Simulation summary

[r²SCAN] a Ga dangling bond (backed by three N) with added Cl near the interface of SiO2 on GaN(1-100), 0.6 Å into the GaN from interface 1 (remark: one site in one model; shallow levels aren't counted; a lower structure may be missing): sole stable charge state within the GaN band gap = 0.00 e
[HISS] oxygen on the nitrogen site near the Al₂O₃/GaN(0001) interface, 6.1 Å into the GaN from interface 2, the N face, (000-1), of GaN against Al2O3, at a site bonded to 4 Ga (remark: one site in one model; shallow levels aren't counted): sole stable charge state within the GaN band gap = 1 e